At the r²SCAN+rVV10 level, the etch step (*N)2(*NH)SiCl + HF(g) + H2O(g) → (*N)2(*NH)SiF + HCl(g) + H2O(g) (HF replacing Cl, with H2O as the proton's relay) on β-Si3N4(0001) with 6.0 Cl and 6.0 NH per nm² (1.50 nm² cell) (remark: not checked against measurements) shows a co-adsorption energy of both molecules before reaction (negative if bound) of -0.81 eV, a reaction energy (from the separated reactants to the separated products) of -0.63 eV, a reaction energy (from the separated reactants to the adsorbed products, before desorption) of -1.34 eV and a desorption energy of both gaseous products of 0.71 eV.

At the r²SCAN+rVV10 level, the etch step (*O)3Si(NH2) + HF(g) + H2O(g) → (*O)2SiF(NH2) + *OH + H2O(g) (HF breaking the Si-O back bond, with H2O as the proton's relay) on α-cristobalite SiO2(101) with 4.9 NH2 per nm² (1.63 nm² cell) (remark: not checked against measurements; the surface is metastable, as it has a lower form) shows a co-adsorption energy of both molecules before reaction (negative if bound) of -1.37 eV, a reaction energy (from the separated reactants to the separated products) of 0.40 eV, a reaction energy (from the separated reactants to the separated products, at the best site found) of -0.58 eV and a reaction energy (from the separated reactants to the adsorbed products, before desorption) of -0.28 eV.